Computed values

| Compound | Symmetry | System | Theory | μ(Nb) at the transition state [Bohr magnetons] | Relaxation volume at the saddle point [Å3] | Minimum Nb-Al distance at the transition state [Å] | Minimum Nb-Ta distance at the transition state [Å] |
|---|---|---|---|---|---|---|---|
| AlCTa2 | P63/mmc | Nb diffusion by exchange with a vacancy, on Al's site, paired with a vacancy of Al | r2SCAN | 0 | 4.3 | 2.62 | 2.66 |